Sc4CoAu2Ga (R-3m) by MACE-MPA-0 (machine-learned potential) → elastic stiffness constant C44 27.84 GPa, Poisson's ratio from the Hill-averaged bulk and shear moduli 0.335, vL (polycrystal) 4.007 km/s, polycrystalline shear wave velocity 1.996 km/s, Debye temperature ΘD from the average sound velocity 252.1 K
FeAu9Cu2 (P4/mmm) by EAM (force field) → elastic stiffness constant C44 58.21 GPa, Poisson's ratio from the Hill-averaged bulk and shear moduli 0.386, vL (polycrystal) 3.557 km/s, polycrystalline shear wave velocity 1.530 km/s, Debye temperature ΘD from the average sound velocity 205.8 K
LaHfBiO6 (P312) by MACE-MPA-0 (machine-learned potential) → elastic stiffness constant C44 51.04 GPa, Poisson's ratio from the Hill-averaged bulk and shear moduli 0.330, vL (polycrystal) 4.923 km/s, polycrystalline shear wave velocity 2.482 km/s, Debye temperature ΘD from the average sound velocity 332.8 K
Zr3Co2Sn3 (P-62m) by PET-OMat-S (machine-learned potential) → elastic stiffness constant C44 67.20 GPa, Poisson's ratio from the Hill-averaged bulk and shear moduli 0.321, vL (polycrystal) 4.586 km/s, polycrystalline shear wave velocity 2.356 km/s, Debye temperature ΘD from the average sound velocity 292.7 K